DFT results

MnRuP4 (P2/m) was studied in MACE-MPA-0 (machine-learned potential) (remark: without LO-TO splitting), where its highest optical phonon frequency at Γ equals 378 cm^-1. Within DFT-PBEsol, orthorhombic SnSi<sub>9</sub> (Imm2, No. 44) is found to have a bulk elastic modulus of 86 GPa. orthorhombic Ca<sub>4</sub>Au<sub>4</sub>AsP<sub>3</sub> (Fmm2, No. 42) was studied in DFT-r2SCAN, where its formation enthalpy equals -0.98 eV per atom. Within DFT-PBEsol, HfZrAsP (P-6m2) is found to have a resistivity ρ at 300 K of 23.0 micro-ohm cm. Within DFT-HSE06, orthorhombic V<sub>5</sub>Zn (Cmmm, No. 65) is found to have a formation enthalpy of -0.02 eV per atom. hexagonal LaAu<sub>2</sub>Zn<sub>3</sub> (P6/mmm, No. 191) was studied in DFT-r2SCAN, where its resistivity ρ at 300 K equals 33.7 micro-ohm cm. Within DD-PBE0, trigonal Na<sub>3</sub>In<sub>2</sub>GaO<sub>6</sub> (P-31m, No. 162) (+2% uniaxial strain along [0001]) is found to have a theoretical minimum direct energy gap of 4.772 eV. hexagonal HfGe (P6<sub>3</sub>/mmc, No. 194) was studied in DFT-PBEsol, where its formation enthalpy equals -0.65 eV per atom.